compound, space group, system, method, remark, result
Hf(CN2)2, C2/c, interstitial He, r2SCAN meta-GGA, in a cell of 14 atoms, He–host binding energy for a single guest atom -0.01 eV; ΔV_rel(He_i) 3.9 Å^3
AlPt3Pd3MgNaSi3, Cm, He at an interstitial site, r2SCAN meta-GGA, in a cell of 12 atoms, He–host binding energy for a single guest atom -0.67 eV; ΔV_rel(He_i) 2.5 Å^3
Ta2HfC2, Immm, He at an interstitial site, r2SCAN meta-GGA, in a cell of 20 atoms, He–host binding energy for a single guest atom -3.15 eV; ΔV_rel(He_i) 5.1 Å^3
Cd2CuPt2Ni9Ta6, P4mm, He at an interstitial site, r2SCAN meta-GGA, -, He–host binding energy for a single guest atom -1.84 eV; ΔV_rel(He_i) 22.4 Å^3; difference in total cell magnetic moment (with minus without one interstitial He atom) 0.00 μ_B
Zr2YN, P-3m1, He at an interstitial site, r2SCAN meta-GGA, -, He–host binding energy for a single guest atom -1.47 eV; ΔV_rel(He_i) 2.2 Å^3; difference in total cell magnetic moment (with minus without one interstitial He atom) 0.73 μ_B
Sn2Ta5C4, P-3m1, He at an interstitial site, r2SCAN meta-GGA, -, He–host binding energy for a single guest atom -0.34 eV; ΔV_rel(He_i) 65.4 Å^3; difference in total cell magnetic moment (with minus without one interstitial He atom) 0.00 μ_B
WScN3, I4/m, He at an interstitial site, r2SCAN meta-GGA, in a cell of 40 atoms, He–host binding energy for a single guest atom -0.13 eV; ΔV_rel(He_i) 0.8 Å^3
Zr6Mg2N9, C2/m, He at an interstitial site, r2SCAN meta-GGA, -, He–host binding energy for a single guest atom -0.65 eV; ΔV_rel(He_i) 1.7 Å^3; difference in total cell magnetic moment (with minus without one interstitial He atom) 0.00 μ_B
V3P, P42/n, interstitial He, r2SCAN meta-GGA, -, He–host binding energy for a single guest atom -3.75 eV; ΔV_rel(He_i) 5.0 Å^3; difference in total cell magnetic moment (with minus without one interstitial He atom) 0.00 μ_B
Ta6Ca2C7, P-3m1, He at an interstitial site, r2SCAN meta-GGA, -, He–host binding energy for a single guest atom -1.24 eV; ΔV_rel(He_i) 5.1 Å^3; difference in total cell magnetic moment (with minus without one interstitial He atom) 0.00 μ_B
ScAgYNaO4, P2_1/m, He at an interstitial site, r2SCAN meta-GGA, in a cell of 32 atoms, He–host binding energy for a single guest atom -0.99 eV; ΔV_rel(He_i) 6.6 Å^3
NiP3, Im-3, interstitial He, r2SCAN meta-GGA, -, He–host binding energy for a single guest atom -0.16 eV; ΔV_rel(He_i) 0.9 Å^3; difference in total cell magnetic moment (with minus without one interstitial He atom) 0.00 μ_B
Zr3O3N2, P-1, interstitial He, r2SCAN meta-GGA, -, He–host binding energy for a single guest atom -0.40 eV; ΔV_rel(He_i) 1.0 Å^3; difference in total cell magnetic moment (with minus without one interstitial He atom) 0.00 μ_B
Pd2CaO5, Pbam, He at an interstitial site, r2SCAN meta-GGA, in a cell of 32 atoms, He–host binding energy for a single guest atom -1.05 eV; ΔV_rel(He_i) 5.6 Å^3
Sc8MgSiS10, P-1, He at an interstitial site, r2SCAN meta-GGA, -, He–host binding energy for a single guest atom -0.39 eV; ΔV_rel(He_i) 4.0 Å^3; difference in total cell magnetic moment (with minus without one interstitial He atom) 0.00 μ_B
Hf2S, P6_3/mmc, He at an interstitial site, r2SCAN meta-GGA, -, He–host binding energy for a single guest atom -2.99 eV; ΔV_rel(He_i) 6.6 Å^3; difference in total cell magnetic moment (with minus without one interstitial He atom) 0.00 μ_B
TaAlRbO3F3, Ima2, He at an interstitial site, r2SCAN meta-GGA, in a cell of 18 atoms, He–host binding energy for a single guest atom -0.26 eV; ΔV_rel(He_i) 3.4 Å^3
Ta2Al4C5, R-3m, interstitial He, r2SCAN meta-GGA, -, He–host binding energy for a single guest atom -2.02 eV; ΔV_rel(He_i) 2.9 Å^3; difference in total cell magnetic moment (with minus without one interstitial He atom) 0.00 μ_B
Hf9C2N8, P-1, He at an interstitial site, r2SCAN meta-GGA, -, He–host binding energy for a single guest atom -0.77 eV; ΔV_rel(He_i) 1.6 Å^3
Al3Ni2Si, I4/mmm, He at an interstitial site, r2SCAN meta-GGA, in a cell of 24 atoms, He–host binding energy for a single guest atom -0.27 eV; ΔV_rel(He_i) 1.6 Å^3
Rb2SiO3, Cmce, interstitial He, r2SCAN meta-GGA, in a cell of 24 atoms, He–host binding energy for a single guest atom -0.30 eV; ΔV_rel(He_i) 23.6 Å^3
GaTaSc2C2, P6_3/mmc, He at an interstitial site, r2SCAN meta-GGA, -, He–host binding energy for a single guest atom -1.07 eV; ΔV_rel(He_i) 1.8 Å^3
RuNa2O3, C2/c, He at an interstitial site, r2SCAN meta-GGA, in a cell of 48 atoms, He–host binding energy for a single guest atom -1.04 eV; ΔV_rel(He_i) 5.8 Å^3
Nb2Se, C2/m, He at an interstitial site, r2SCAN meta-GGA, -, He–host binding energy for a single guest atom 0.00 eV; ΔV_rel(He_i) 0.0 Å^3; difference in total cell magnetic moment (with minus without one interstitial He atom) 0.00 μ_B
PbC2O6, I-42d, He at an interstitial site, r2SCAN meta-GGA, -, He–host binding energy for a single guest atom -0.03 eV; ΔV_rel(He_i) 5.6 Å^3; difference in total cell magnetic moment (with minus without one interstitial He atom) 0.00 μ_B
Sn3Zr5N, P6_3/mcm, He at an interstitial site, r2SCAN meta-GGA, in a cell of 18 atoms, He–host binding energy for a single guest atom -3.04 eV; ΔV_rel(He_i) 8.3 Å^3
Ti6N7, R-3, He at an interstitial site, r2SCAN meta-GGA, in a cell of 13 atoms, He–host binding energy for a single guest atom -1.07 eV; ΔV_rel(He_i) 2.2 Å^3
ZnNb4C3, P6_3/mmc, He at an interstitial site, r2SCAN meta-GGA, -, He–host binding energy for a single guest atom -1.14 eV; ΔV_rel(He_i) 7.0 Å^3; difference in total cell magnetic moment (with minus without one interstitial He atom) 0.00 μ_B
Ba2Sc2O5, Pbam, interstitial He, r2SCAN meta-GGA, -, He–host binding energy for a single guest atom -0.43 eV; ΔV_rel(He_i) 2.4 Å^3; difference in total cell magnetic moment (with minus without one interstitial He atom) 0.00 μ_B
ZrPd6Zn, P4/mmm, interstitial He, r2SCAN meta-GGA, -, He–host binding energy for a single guest atom -3.25 eV; ΔV_rel(He_i) 10.9 Å^3; difference in total cell magnetic moment (with minus without one interstitial He atom) 0.00 μ_B